Simulation summary

Compound  Symmetry  Functional  Result
BiIn2NiO6  R3  r²SCAN+U  closest Ni–O contact distance 2.11 Å; closest In–O contact distance 2.13 Å; closest Bi–O contact distance 2.20 Å
BiLa3Rh8  R3m  r2SCAN  nearest-neighbour spacing d(Rh–Rh) 2.66 Å; closest Rh–Bi contact distance 3.05 Å; closest La–Rh contact distance 3.11 Å
AgCl4Tc  P-1  r²SCAN+rVV10  nearest-neighbour spacing d(Tc–Tc) 2.18 Å; closest Tc–Cl contact distance 2.30 Å; closest Ag–Cl contact distance 2.62 Å
B2O5Zn2  P-1  r2SCAN  closest B–O contact distance 1.35 Å; closest Zn–O contact distance 1.96 Å
Mg2Rh3Y3Zn  Amm2  r2SCAN  closest Rh–Zn contact distance 2.60 Å; closest Mg–Rh contact distance 2.67 Å; closest Y–Rh contact distance 2.88 Å
Ag2AuBr6Mn  R3  r²SCAN+U+rVV10  closest Au–Br contact distance 2.54 Å; closest Ag–Br contact distance 2.60 Å; closest Mn–Br contact distance 2.63 Å
C11H8IN3O  P-1  r²SCAN+rVV10  closest H–N contact distance 1.02 Å; closest C–H contact distance 1.08 Å; closest C–O contact distance 1.23 Å; closest C–N contact distance 1.33 Å; nearest-neighbour spacing d(C–C) 1.38 Å; closest C–I contact distance 2.10 Å
LiI2Br  P1  r²SCAN+rVV10  closest Li–Br contact distance 2.52 Å; nearest-neighbour spacing d(I–I) 2.76 Å
Cl8Li2PaPu  P-1  r²SCAN+rVV10  closest Li–Cl contact distance 2.32 Å; closest Pa–Cl contact distance 2.65 Å; closest Pu–Cl contact distance 2.77 Å
Cl8KPuZn2  R-3  r²SCAN+rVV10  closest Zn–Cl contact distance 2.18 Å; closest Pu–Cl contact distance 2.73 Å; closest K–Cl contact distance 3.59 Å
Nb3C2  P-3m1  r2SCAN  closest Nb–C contact distance 2.17 Å
MnScSi2Zr  C2/m  r2SCAN  closest Mn–Si contact distance 2.36 Å; nearest-neighbour spacing d(Si–Si) 2.39 Å; closest Sc–Si contact distance 2.74 Å; closest Zr–Si contact distance 2.79 Å
MnGeO  Pmn21  r2SCAN  closest Ge–O contact distance 1.93 Å; closest Mn–O contact distance 2.08 Å
AuBa2Sn  P2_1/m  r2SCAN  closest Au–Sn contact distance 2.92 Å; closest Ba–Au contact distance 3.43 Å
K3LaTe6Y2  C2/m  r²SCAN+rVV10  closest Y–Te contact distance 3.11 Å; closest La–Te contact distance 3.21 Å; closest K–Te contact distance 3.43 Å
Ni5Te  P-62m  r2SCAN  nearest-neighbour spacing d(Ni–Ni) 2.51 Å; closest Ni–Te contact distance 2.56 Å
C10H10N2NaO4ReS2  P-1  r²SCAN+rVV10  closest O–H contact distance 0.97 Å; closest C–H contact distance 1.08 Å; closest C–O contact distance 1.23 Å; closest C–N contact distance 1.36 Å; nearest-neighbour spacing d(C–C) 1.39 Å; closest Re–O contact distance 1.70 Å
Ag12SnZn3  P4/mmm  r2SCAN  nearest-neighbour spacing d(Ag–Ag) 2.84 Å; closest Ag–Zn contact distance 2.84 Å; closest Ag–Sn contact distance 2.91 Å
Ni2O7Se2  Cm  r²SCAN+U+rVV10  closest Se–O contact distance 1.60 Å; closest Ni–O contact distance 2.01 Å
CaSn2Zn2  P4/nmm  r2SCAN  closest Zn–Sn contact distance 2.56 Å; closest Ca–Sn contact distance 3.43 Å
Pt11Ga5  P2/m  r2SCAN  closest Pt–Ga contact distance 2.53 Å; nearest-neighbour spacing d(Pt–Pt) 2.73 Å
Al4PtRhSc2  Amm2  r2SCAN  closest Rh–Al contact distance 2.50 Å; closest Pt–Al contact distance 2.52 Å; closest Sc–Rh contact distance 2.67 Å; closest Sc–Pt contact distance 2.72 Å
BaTe5U2  I4/mcm  r²SCAN+rVV10  closest U–Te contact distance 3.08 Å; closest Ba–Te contact distance 3.62 Å
Au3Ba8Pt2  C2/m  r2SCAN  closest Ba–Pt contact distance 3.09 Å; closest Ba–Au contact distance 3.23 Å